At the r2SCAN with a full core hole level, an O atom (neighbours Ga at 1.84 Å (which has 4 O), In at 2.05 Å (4 O), In at 2.20 Å (6 O)) in amorphous InGaZnO4 (cooled at 270 K/ps) (defect-free, quenched sample 2, 1 eV broadening, energy scale calibrated to ZnO's measured peak) (remark: not checked against measurements; a learned potential made the glass) shows a peak cross-section of the O K-edge absorption (1st of 3 peaks) of 1.03 Mb, a peak cross-section of the O K-edge absorption (2nd of 3 peaks) of 0.76 Mb and a peak cross-section of the O K-edge absorption (3rd of 3 peaks) of 0.39 Mb.